DFT results

When the gas-phase reaction [Lu(NEt2)3]2 → 2 Lu(NEt2)3 is calculated with a collision-limit estimate on PBE0-D3(BJ) (remark: not checked against measurements), the common logarithm of an upper bound on the high-pressure-limit rate constant in s⁻¹ at 200 °C is -4.6, the common logarithm of an upper bound on the high-pressure-limit rate constant in s⁻¹ at 300 °C is 0.0 and the common logarithm of an upper bound on the high-pressure-limit rate constant in s⁻¹ at 400 °C is 3.2.
We ran HSE06 on r2SCAN geometries on an O atom (bonded to 1 In, 1 Ga and 2 Zn; 3.93 Å from the defect) at interstitial H (charge +1; as a hydroxyl; nearest metals Zn at 2.5 Å, Zn at 2.6 Å, Zn at 2.6 Å, Zn at 2.9 Å and Zn at 3.0 Å) in amorphous multicomponent oxide with In, Ga and Zn cations in a mole ratio of 1:1:2 (remark: such values missed their lab check; a learned potential made the glass; includes a lasting rearrangement of the glass) and found that its NQCC C_Q for ¹⁷O is -2.67 MHz.
When GB diffusion of Si in bcc Mo (along the Σ5(310)[001] STGB) is calculated with GGA-PBEsol (remark: the same calculation in r2SCAN missed its lab check), the ΔE_seg (reference: most stable solute site in bulk Mo, negative = segregation favored) is -0.48 eV.
When a Zn atom (neighbours O at 1.90, 1.93 and 1.96 Å; nearest metal Zn at 2.97 Å; 1.92 Å from the defect) with the most spin in its sphere at an O vacancy (charge +1; the missing O was bonded to 4 Zn; nearest metals Zn at 1.8 Å, Zn at 1.8 Å, Zn at 1.9 Å, Zn at 2.1 Å and Ga at 3.4 Å) in amorphous multicomponent oxide with In, Ga and Zn cations in a mole ratio of 5:1:6 is calculated with HSE06 on r2SCAN geometries (remark: a learned potential made the glass; it may ionize in a larger cell; this form is never the stable one in HSE06), the site-projected s spin magnetisation (PAW sphere) is 0.036 electrons, the atomic p spin population (PAW sphere) is 0.041 electrons and the d-projected spin population within the atomic PAW sphere is 0.011 electrons.
We ran rev-vdW-DF2//r2SCAN+rVV10 on the etch step (*O)SiF3 + HF(g) + H2O(g) → *OH + H2O(g) + SiF4(g) (HF breaking the last Si-O back bond, with H2O as the proton's relay; once the site has reacted with 2 HF) on amorphous SiO2 surface with an OH density of 4.1 nm⁻² (initial bond lengths at one Si site: Si–F 1.56, 1.57, 1.57 Å, Si–O 1.60 Å, cell area 1.45 nm²) (remark: r2SCAN+rVV10 missed its lab check on barriers; a higher saddle may lie on the way; a lower path may exist; one patch of a glass that a learned potential made; one site of one small amorphous model; the saddle covers only a later part of the step; the saddle covers only part of the step; the surface is metastable, as it has a lower form) and found that its Ea from the adsorbed state is 0.69 eV, its ETS relative to the separated reactants is -0.40 eV, its reverse reaction barrier with the products still adsorbed is 0.38 eV and its overall activation barrier including product desorption (maximum energy increase from any state to a subsequent one) is 0.82 eV.
When the (Ti_Si + H_i) complex in β-Si3N4 (charge state +1) is calculated with r²SCAN (remark: such values missed their lab check; the frozen core may make Si's shifts 10 to 20% too large), the initial-state Si 2p core-level shift (CLS, binding-energy scale) from the perfect lattice for one atom in the shell 2.5 Å from the defect center, ranked 3rd of the shell's 3 site classes by decreasing value is 0.54 eV, the Si 2p BE(defective) − BE(pristine), initial state only, single atom, 2nd highest value of 3 kinds of site at 2.5 Å from the defect centre is 0.75 eV, the initial-state ΔEB(Si 2p), defective minus perfect crystal, for a single atom 2.5 Å from the defect centre (highest signed value of 3 site types there) is 0.83 eV, the initial-state Si 2p core-level binding-energy shift relative to the perfect crystal, averaged over 2 atoms 3.3 Å from the defect center is 0.64 eV, the Si 2p XPS binding energy shift from the pristine host (initial-state approximation, one atom 3.7 Å away from the defect center) is 0.38 eV and the Si 2p XPS binding energy shift from the pristine host (initial-state approximation, one atom 4.0 Å away from the defect center) is 0.39 eV.
When the reaction OH(surface) + HBr(g) → Br(surface) + H2O(g) on GaN(0001) (initially 0.75 ML OH + 0.25 ML H2O filling the Ga top sites) with 5.7 Br atoms per nm² in place of OH (A = 1.05 nm² per surface cell) is calculated with rev-vdW-DF2//r2SCAN+rVV10 (remark: not checked against measurements; a rebuilt layer, which a real surface needn't reach; the polar slab has an unscreened field; the starting surface has a lower form), the coverage-averaged reaction energy, 0 → this coverage is -0.49 eV and the mean reaction energy between 2.9 nm⁻² and this coverage is -0.38 eV.
We ran PBEsol ΔSCF on r2SCAN+rVV10 geometries on a surface O atom (bonded to 2 H; accepting 2 H bonds from O, donating an H bond to O; 0.5 Å above the adsorbate-free surface's top heavy atom) beside reacted MeCHO (bonded to the surface, from which H2O came loose) on amorphous Al2O3 with 7.2 OH per nm² (coverage 0.90 per nm²) (remark: one small patch, and a learned potential made the glass; the surface is metastable, as it has a lower form; other products may be lower) and found that its O 1s binding energy (referenced to the vacuum level of the adsorbate-free surface, calibrated to one measured line) is 538.27 eV and its ΔEB(O 1s) relative to the substrate line is 2.22 eV.
We ran CCSD(T)//ωB97X-D3(BJ) on the gas-phase abstraction GaF3 + SiH3 → GaF2 + SiH3F (remark: the same calculation in ωB97M-V missed its lab check on activation energies; its basis overbinds saddles with such heavy atoms, so the barrier is probably too low) and found that its enthalpy of the doublet transition state relative to the separated reactants at 298 K is -30.2 kJ/mol.
When a free-standing (100) film of 6 cation layers cut from antipolar orthorhombic (Pbca) ZrO2 (indexed on a 10.1 × 5.3 × 5.1 Å cell, with 1 × (O replaced by 2 Cl) on each face per 27 Å² cell) is calculated with HSE06 on r2SCAN+rVV10 geometries (remark: not checked against measurements; the k-mesh can miss a band edge), the E_vac − E_CBM(bulk) averaged over both faces is 4.32 eV.
When substitutional C on the Se site in freestanding GaSe monolayer is calculated with HSE (remark: the defect holds the carrier little better than the perfect sheet does; a charge is only barely stable; such values missed their lab check), the (2+/+) defect level above the top of the valence band is -0.33 eV, the (2+/+) defect level below the bottom of the conduction band is 3.17 eV and the position of the +2/+1 defect transition level relative to E_vac is -6.64 eV.
We ran r2SCAN+rVV10 on the reaction Si-N + H2 → Si-H + H-N of one molecule with one Si-N bond in amorphous SiOCN with 11% H (modelled as Si40O40N18C10H14) (at one 1.77 Å bond picked as typical, with the attacked Si bonded to 1 O, 2 N and 1 C, and the leaving N to 3 Si at angles of 107° and 122° to the bond) (remark: this method missed its lab check on reaction energies; the glass is a bond-switching model; the attacked bond doesn't fully break) and found that its Gibbs free energy of reaction at 25 °C with each gas at 1 bar is 2.05 eV, its Gibbs free energy of reaction at 400 °C with each gas at 1 bar is 2.57 eV and its Gibbs free energy of reaction at 900 °C with each gas at 1 bar is 3.27 eV.
When an O vacancy with added H near the interface of amorphous HfO2 on amorphous InGa3Zn2O8 (0.1 Å into the amorphous HfO2 from interface 2) is calculated with r²SCAN (remark: one site in one model; the defect moves or rebonds away from this site; a lower structure may be missing; the passivant doesn't stay bonded at the defect; a nearby site is lower; a lower state of another sort isn't counted; not checked against measurements), the energy gain on capture of a free H atom (positive if bound), Fermi level at the a-InGa3Zn2O8 valence band maximum is 3.44 eV, the E_bind of H (isolated-atom reference, positive = stable against loss of the atom), EF at mid-gap of amorphous InGa3Zn2O8 is 2.58 eV and the binding energy of H relative to a free H atom (positive if bound), Fermi level at the CBM of amorphous InGa3Zn2O8 is 1.73 eV.
When the reaction [C2H3O2]* + HfCl4 → Cl* + [C2H3O2]HfCl3* at a full inhibitor layer of acetic acid (bound by AcOH → C2H3O2* + ½ H2; 7.6 per nm²) on pristine Ru(0001) (slab cell with a surface area of 1.57 nm²) is calculated with rev-vdW-DF2//r2SCAN+rVV10 (remark: not checked against measurements), the apparent activation energy relative to the separated reactants is 1.30 eV and the activation barrier relative to the adsorbed state is 1.61 eV.
We ran r2SCAN+rVV10 on Mg_5 cluster on bare TaN(100) with a distorted cubic structure of the substrate (no reaction with the surface) (remark: this method missed its lab check; a larger cell may hold a lower, longer shape; the slab's magnetism may be an artefact; a soft, vacancy-free slab, unlike the real crystal) and found that its energy of the heaped or upright form less the flat-lying form is 0.70 eV.
When an O atom (bonded to 2 Si at 1.62 to 1.63 Å with an angle of 123°; 2.0 Å into the amorphous SiO2 from the interface) in a stack of nitrided SiO2 on Si(001) is calculated with r2SCAN ΔSCF on HSE06 geometries (remark: atoms' shifts narrowly missed their lab check; one small model of the interface), the O 1s chemical shift from the average binding energy in the bulk-like region of the amorphous SiO2 is -0.21 eV.